First-principles data

At the r²SCAN level, rhombohedral Hg2Zn2SSe3 (R3m) shows an average volume per atom of 25.1 A^3/atom.
According to LDA, orthorhombic Pb2SiS4 (lead thiosilicate) (Ama2) has a hole effective mass mh* harmonically averaged over directions of 0.873 m_0.
At the GFN1-xTB (tight binding) level, tetragonal PtS (platinum(II) sulfide) (P42/m) (remark: without LO-TO splitting) shows a top zone-centre optical mode of 371 cm⁻¹.
At the r²SCAN level, orthorhombic ZrTa2C2 (Immm) shows an average volume per atom of 13.9 A^3/atom.
According to r²SCAN, InGaAl2N4 (Pmm2) has a formation energy from the elements of -0.95 eV/atom.
At the PBEsol level, cubic NbCoNiAl (F-43m) (at p = 1.5 GPa) (remark: without LO-TO splitting) shows a top zone-centre optical mode of 317 cm⁻¹.
At the HSEsol+SOC level, hexagonal WSiC2 (P63mc) shows a N(E) within ~0.2 eV of EF of 0.250 states/eV per atom.
According to PET-OMat-S (machine-learned potential), Ca2MgPAs (Cmc21) (+2.4% biaxial strain in the (010) plane) has an average volume per atom of 25.6 A^3/atom.